DFT (PBEsol) run on CaYPt₂, (110) surface slab, film thickness ~10 Å, plane indexed on the ordered lattice, Sc replacing the outermost Ca atoms finished: work function = 3.59 eV
hybrid DFT (HSE06) run on PtCoO2 [R-3m], Zr substituting for Pt, 1 in 7 finished: N(E) within ~0.4 eV of EF = 0.128 states/eV per atom
vdW-DF3-opt2 run on InP [P42/mnm], (001) surface, 10.4 Å film finished: calculated Eg = 0.54 eV; vs measured: bulk InP (phase not stated): band gap = 1.4 eV (77 K, optical)
DFT (PBEsol) run on SrZnC2O6 [R-3] finished: elastic stiffness coefficient c13 = 65.46 GPa, elastic stiffness coefficient c33 = 98.75 GPa, elastic stiffness coefficient c44 = 30.94 GPa, polycrystalline Poisson's ratio ν (Hill average) = 0.349
hybrid DFT (HSE06) run on tetragonal Hf₂TaNi [P4/mmm, No. 123], (110) surface plane, 11.0 Å thin film finished: work function = 4.22 eV
DFT (r2SCAN) run on wolframite-type scandium orthotantalate, point defect Al_Ta, on 1 of 4 sublattice sites finished: total magnetization of the cell = 2 μ_B, maximum local spin moment = 0.740 μ_B
BEEF-vdW run on monoclinic Zr₆MoAg [C2/m, No. 12], (100) surface plane, 11.6 Å thin film finished: work function = 4.02 eV
DFT (PBEsol) run on tetragonal HfPt₂ [I4/mmm, No. 139], (110) surface plane, 12.1 Å thin film finished: E_surf = 1.62 J/m²
DFT (r2SCAN) run on Fe3AlInSi3 [P-1] finished: ΔHf = -0.11 eV/atom
DFT (r2SCAN) run on cubic Rb₂PtH₆ [Fm3̄m, No. 225], (110) surface plane, 6.0 Å thin film finished: CBM depth below vacuum = 0.87 eV
r2SCAN+rVV10+SOC run on hexagonal Hf₃Zr₃GaBi₂ [P6̄2m, No. 189] (remark: doubtful: it includes the strain energy of another functional's geometry) finished: ΔHf = -0.49 eV/atom
hybrid DFT (HSE06) run on orthorhombic YB₂C [Pbam, No. 55], point defect S_B (next to 1 B and 2 C), on 1 of 16 sublattice sites finished: N(E) within ~0.4 eV of EF = 0.174 states/eV per atom